Within SG4, SnPbSi₄CGe₅ (R3) (remark: doubtful: it includes the strain energy of another functional's geometry) is found to have an E_mix (ref. Sn₂Si₄CGe₅ and Pb₂Si₄CGe₅, both R3) of 43.49 meV/atom.
Within DFT-PBEsol, a neutral missing Si atom (VSi) (site 2 of 3) in CoSi₄ (P3₁21) (30-atom simulation cell, Si-rich chemical potentials) is found to have a formation energy of 2.11 eV.
Within hybrid DFT (HSE06), the (100) surface of YNi2Al2 (I4/mmm) (5.9 Å film) is found to have a work function Φ of 4.01 eV.
Within SevenNet-l3i5 (machine-learned potential), the PbTi₂O₅ (100) surface (Pmmn) (5.6 Å slab) is found to have a surface energy per unit area of 0.70 J/m^2.
The (010) surface of LaCrS3 (Pnma) (3.8 Å film) was studied in hybrid DFT (HSE06), where its mean nearest-neighbour distance equals 2.370 angstrom, its separation of the film's two opposite outermost atomic planes equals 3.385 angstrom and its shortest interatomic contact equals 2.258 angstrom.
A neutral interstitial C atom (Cᵢ) in NbW₃Al₂N₆ (P1) (36-site supercell, all Δμ = 0 relative to the elemental phases) was studied in DFT (r2SCAN), where its formation energy equals 1.13 eV.
Within DFT (LDA), Ru substituting for Ta in β-Li3TaO4 (C2/c) (1 in 4) is found to have a computed HOMO-LUMO gap of 0.798 eV.
Within HSE06+D3, an atomically thin sheet of Hf₃S₃Se₂Te (Cm) (1L) is found to have a computed smallest valence-to-conduction band gap at the same k-point of 0.887 eV.
An atomically thin sheet of ScBi₂SbTe₆ (Pm) (2L) was studied in r2SCAN+rVV10 (remark: doubtful), where its ionization energy equals 5.50 eV.
Within hybrid DFT (HSE06), Sr₃CaZr₄O₁₂ (Pm) is found to have an optical transition energy (median) of 10.16 eV.
A neutral Ga vacancy (site 5 of 5) in InGa5Sb6 (P3m1) (36-atom cell, from the pure elements) was studied in BLYP (remark: doubtful: it includes the strain energy of another functional's geometry), where its formation energy equals 1.25 eV.
Within hybrid DFT (HSE06), In2Al4P5Sb (P3m1) is found to have a computed largest spacing between adjacent energy levels near the Fermi level of 0.998 eV and a computed HOMO-LUMO gap of 0.998 eV.